DFT results

formula	symmetry	system	method	remark	result
V4CN	P-3m1	lattice parameters set to Ta4CN values	DFT (r2SCAN)	-	product of resistivity and electron mean free path along the c direction 18.11 10⁻¹⁶ Ω m²
Al3GaS4Se2	Cm	on the lattice of Al3InS4Se2	DFT (PBEsol)	without LO-TO splitting	top zone-centre optical mode 476 cm-1